Simulation summary

When HfMnAu4 [P4/mmm] is calculated with DFT (PBEsol), the lowest zone-center optical phonon frequency (negative if imaginary) is 58.12 cm⁻¹.
When a neutral yttrium-on-zinc antisite defect in orthorhombic YInZnS3 [Cmcm] (36-atom cell, from the pure elements) is calculated with hybrid DFT (HSE06) (remark: doubtful: the cell's symmetry or starting geometry may have kept it from a lower structure), the formation enthalpy is -1.19 eV.
We ran DFT (r2SCAN) on the monoclinic GeSiN2O (010) surface [Cc] (11.3 Å film) and found that its CBM depth below vacuum is 3.90 eV.
We ran hybrid DFT (HSE06) on the hexagonal LaAuAs (11-20) surface [P6_3/mmc] (8.8 Å film) (remark: doubtful: it includes the strain energy of another functional's geometry) and found that its surface energy γ is 0.84 J/m^2.
We ran SOGGA on the (11-20) surface plane of hexagonal TaAs (tantalum arsenide) [P6_3/mmc] (10.0 Å film) and found that its theoretical bandgap is 0.00 eV.
When cadmium at the indium position (site 1 of 2) in monoclinic In4BSb5 [Cm] (1 in 12) is calculated with hybrid DFT (HSE06), the substitution energy is 0.55 eV.
We ran DFT (PBEsol) on the (110) surface plane of tetragonal GaTaO4 (gallium tantalate) [I4_1md] (11.6 Å film) and found that its surface energy γ is 1.10 J/m^2.
When the (10-11) surface of SnSb3 [R-3m] (12.3 Å film) is calculated with hybrid DFT (HSE06), the WF is 4.34 eV.
When a (110)-oriented slab of Ru2Co2NiSi10 (about 9 Å thick (on the ordered crystal's own axes), with V for the outermost Co) is calculated with vdW-DF, the WF is 3.93 eV.
When tetragonal Ta3B2 [P4/mbm] is calculated with DFT (PBEsol), the heat of formation is -0.72 eV atom⁻¹.
When a neutral oxygen interstitial defect in monoclinic In2AlP2As [Cm] (36-atom cell) is calculated with hybrid DFT (HSE06), the theoretical largest eigenvalue gap in the neighborhood of the Fermi level is 1.765 eV and the theoretical ε(lowest unoccupied) − ε(highest occupied) is 1.765 eV.
We ran r2SCAN+D3(BJ) on the tetragonal ordered Mg0.5Hg0.5Te (110) surface [I-42d] (6.8 Å film) and found that its CBM depth below vacuum is 3.61 eV.
When La8P3NS3 [R-3m] is calculated with hybrid DFT (HSE06), the density of states within about 0.4 eV of the Fermi energy is 0.522 states/eV per atom.
We ran DFT (r2SCAN) on hexagonal Ni2Si (dinickel silicide) [P-62m] and found that its heat of formation is -0.53 eV atom⁻¹. Measurements on Ni2Si (Pnma) find a formation enthalpy of -0.4861 eV/atom (298 K).
We ran hybrid DFT (HSE06) on V5Si [Cmmm] (remark: doubtful: it includes the strain energy of another functional's geometry) and found that its heat of formation is -0.36 eV atom⁻¹.
We ran PET-OMat-S (machine-learned potential) on orthorhombic Nb6Mo5Co [Immm] (remark: without LO-TO splitting) and found that its highest Γ-point phonon frequency is 246 cm⁻¹.
We ran hybrid DFT (HSE06) on the (311) surface plane of cubic Ta (tantalum) [Im-3m] (3.5 Å film) and found that its WF is 4.02 eV. In experiments on Ta (A2, Im-3m), the work function is 4.1 eV.
We ran optPBE-vdW on the rhombohedral BaPd2Ga (11-20) surface [R-3m] (4.4 Å film) (remark: doubtful: it includes the strain energy of another functional's geometry) and found that its surface energy γ is 0.85 J/m^2.
We ran PBEsol+DMFT on cobalt at the manganese position in tetragonal MnPtPd2 [P4/mmm] (1 in 8) and found that its largest screened d-shell local moment in the paramagnetic phase is 4.034 μ_B and its instantaneous d-shell moment (maximum over sites) is 4.125 μ_B.
When trigonal BaCa2P2 [P-3m1] is calculated with DFT (PBEsol) (remark: doubtful: it relaxed to a cell whose proportions differ from the given one's by over 8%), the G_Hill is 23.24 GPa, the Young's modulus (Voigt–Reuss–Hill average) is 59.00 GPa, the Poisson's ratio from the Hill-averaged bulk and shear moduli is 0.269, the isotropic aggregate VP is 4.866 km s⁻¹, the transverse elastic wave velocity in the polycrystal is 2.734 km s⁻¹ and the elastic Debye temperature θD is 292.0 K.
When In4GaP4Sb [Imm2] is calculated with DFT (PBEsol), the elastic Debye temperature θD is 274.6 K.
We ran DFT (PBEsol) on Au substituting for Hg in Cd3HgS3Se [Cm] (1 in 4) (remark: doubtful: the moment doesn't fit the electron count, so bands are partly filled on this k-mesh) and found that its total magnetic moment per cell is 0.555 μ_B and its maximum site-projected spin moment is 0.124 μ_B.
We ran vdW-DF-C09 on the cubic Pd3In (311) surface [Pm-3m] (6.0 Å film) (remark: doubtful: it includes the strain energy of another functional's geometry) and found that its surface energy γ is 1.89 J/m^2.
We ran DFT (r2SCAN) on indium at the gallium position in rhombohedral Sc4PdAu2Ga [R-3m] (1 in 4) and found that its substitution energy is 0.34 eV.
We ran PET-OMat-S (machine-learned potential) on hexagonal SrZnSi [P-6m2] and found that its mean atomic volume is 24.3 Å3/atom.
We ran hybrid DFT (HSE06) on the hexagonal PdAu3 (10-10) surface [P6_3/mmc] (9.8 Å film) (remark: doubtful: it includes the strain energy of another functional's geometry) and found that its surface energy γ is 0.97 J/m^2.
When carbon at the boron position in a sheet of BSe (boron monoselenide) (1 in 32) is calculated with HISS, the theoretical largest eigenvalue gap in the neighborhood of the Fermi level is 2.462 eV, the theoretical ε(lowest unoccupied) − ε(highest occupied) is 0.839 eV, the total magnetic moment per cell is 1 μ_B and the maximum site-projected spin moment is 0.227 μ_B.
We ran WC on a (110)-oriented slab of NbPt2 (about 10 Å thick) and found that its WF is 4.89 eV.
We ran DFT (PBEsol) on a (010)-oriented slab of Ba5ZnIn2 (about 7 Å thick (on the ordered crystal's own axes)) and found that its WF is 2.22 eV.
When cubic ordered Sc0.75Al0.25N [P-43m] is calculated with hybrid DFT (HSE06), the G_Hill is 56.12 GPa, the Young's modulus (Voigt–Reuss–Hill average) is 151.0 GPa, the ΔE_mix vs. F-43m AlN and F-43m ScN is 78.60 meV per atom, the Poisson's ratio from the Hill-averaged bulk and shear moduli is 0.345, the isotropic aggregate VP is 8.365 km s⁻¹ and the transverse elastic wave velocity in the polycrystal is 4.067 km s⁻¹.
When a neutral yttrium-site vacancy in rhombohedral Y3In4 [R-3] (28-atom cell, Y-rich) is calculated with DFT-LDA (remark: doubtful: it includes the strain energy of another functional's geometry), the formation enthalpy is 1.93 eV.
When Mo substituting for W in Rb3NaW2O8 [P-3m1] (1 in 6) is calculated with DFT (r2SCAN) (remark: doubtful: two programs disagree under PBEsol), the substitution energy is 0.61 eV.